When Sc<sub>5</sub>AlSn<sub>3</sub> (#193) is calculated with r2SCAN, the elastic constant (C11) is 139 GPa, the elastic constant (C12) is 57.1 GPa, the elastic constant (C13) is 41.8 GPa, the elastic constant (C33) is 131 GPa and the elastic constant (C44) is 44.8 GPa.
We ran r2SCAN on PtAu<sub>4</sub> (#65) and found that its field gradient Vzz (Pt) is -1.52 ×10²¹ V/m² and its field gradient's asymmetry (Pt) is 0.39.